Calculated properties

At the GGA-PBEsol level, Ge substituting for Al (site 1 of 2) in ZnAl2S4 (I-4) (10% Ge) shows a calculated largest gap near EF of 1.749 eV and a calculated E_LUMO − E_HOMO of 0.121 eV. In experiments on undoped ZnAl2S4 (spinel, Fd-3m), the band gap is 3.42 eV.
At the HSE06@PBE level, a neutral Ge-on-Si antisite (site 7 of 7) in Ge3Si7 (Cm) (30-atom cell) shows a calculated largest gap near EF of 1.208 eV and a calculated E_LUMO − E_HOMO of 1.208 eV. As measured, Si0.7Ge0.3 (alloy, amorphous) has an optical gap of 1.5 eV (film, hydrogenated (a-SiGe:H), Tauc plot).
According to optB86b-vdW, Sb substituting for Se in Cd4SeTe3 (R3m) (1 in 4) has a calculated largest gap near EF of 0.287 eV and a calculated E_LUMO − E_HOMO of 0.000 eV.
At the GGA-PBE level, trigonal Na₅LiF₆ (P-3m1) shows a calculated largest gap near EF of 6.246 eV and a calculated E_LUMO − E_HOMO of 6.246 eV.
At the HSE06@PBE level, a neutral Se vacancy in PbZnSeTe (R3m) (28-atom cell) shows a calculated largest gap near EF of 0.805 eV and a calculated E_LUMO − E_HOMO of 0.580 eV.
At the PBE+D3 level, Si_P (site 4 of 5) in rhombohedral ordered In₀.₈Ga₀.₂P (R3m) (dopant: Si, 6.67%) shows a calculated largest gap near EF of 0.874 eV and a calculated E_LUMO − E_HOMO of 0.000 eV. As measured, undoped In0.8Ga0.2P (alloy, F-43m) has a band gap of 1.54 eV (single crystal, 300 K, direct, absorption).
At the PBE+D3 level, neutral V_N (site 2 of 4) in orthorhombic ordered Ge₁.₅Si₁.₅N₄ (Imm2) (supercell size: 28 atoms) shows a calculated largest gap near EF of 1.267 eV and a calculated E_LUMO − E_HOMO of 0.000 eV.
According to HSE03, tetragonal K₂PtCl₄ (potassium tetrachloroplatinate) (P4/mmm) has a calculated largest gap near EF of 3.032 eV and a calculated E_LUMO − E_HOMO of 3.032 eV.
At the optB86b-vdW level, Al_Sc in orthorhombic Sc₂InN₃ (Immm) (1 of 10 replaced) shows a calculated largest gap near EF of 1.271 eV and a calculated E_LUMO − E_HOMO of 1.271 eV.
At the HSE level, neutral V_O (2-fold site) in orthorhombic BiSbO₄ (bismuth antimonate) (Cmmm) (supercell size: 24 atoms) shows a calculated largest gap near EF of 2.488 eV and a calculated E_LUMO − E_HOMO of 2.488 eV.
According to HSE06+D3(BJ)-ATM, β-Y2Si2O7 (C2/m) has a calculated largest gap near EF of 6.523 eV and a calculated E_LUMO − E_HOMO of 6.523 eV.
According to optB88-vdW, I_S (site 1 of 3) in trigonal Hf₂ZrS₆ (P-3m1) (1 of 24 replaced) has a calculated largest gap near EF of 0.721 eV and a calculated E_LUMO − E_HOMO of 0.000 eV.
According to HSE06@PBE, neutral Nᵢ in α-NaH₂N (Fddd) (supercell size: 32 atoms) has a calculated largest gap near EF of 2.723 eV, a calculated E_LUMO − E_HOMO of 2.723 eV, a net spin magnetisation per cell of 1 μB and a maximum site-projected spin moment of 0.181 μB.
At the LDA level, P_O in rhombohedral LiAlC₂O₆ (R-3) (1 of 24 replaced) shows a calculated largest gap near EF of 1.625 eV and a calculated E_LUMO − E_HOMO of 0.669 eV.
According to HSE06@PBE, N_S (site 1 of 3) in trigonal Sn₂PtS₆ (P-3m1) (1 of 24 replaced) has a calculated largest gap near EF of 1.207 eV, a calculated E_LUMO − E_HOMO of 1.207 eV and a maximum site-projected spin moment of 0.286 μB.
According to r2SCAN+D4, neutral V_Zn in zinc-blende ZnO (supercell size: 32 atoms) (remark: doubtful: the moment doesn't fit the electron count, so bands are partly filled on this k-mesh) has a calculated largest gap near EF of 1.362 eV and a calculated E_LUMO − E_HOMO of 0.000 eV. As measured, undoped ZnO (zinc blende, F-43m) has a band gap of 3.27 eV.